V2Se3SN6Cl4 (P1); rev-vdW-DF2 (remark: doubtful); electron effective mass m*: 3.77 m0
La2Pd2SiAs(11-20) surface (P-6m2), d_slab = 6.4 Å; HSE06; density of states within about 0.2 eV of the Fermi energy: 0.474 states/eV per atom
R-niobium pentoxide(010) surface (C2/m), d_slab = 5.7 Å; r2SCAN+D3(BJ) (remark: doubtful: it includes the strain energy of another functional's geometry); surface energy γ: 0.89 J m⁻²
hafnium selenide (Hf4Se), (100)-oriented film, about 8 Å thick, with tin in place of the outermost hafnium; HSE06; density of states within about 0.2 eV of the Fermi energy: 0.633 states/eV per atom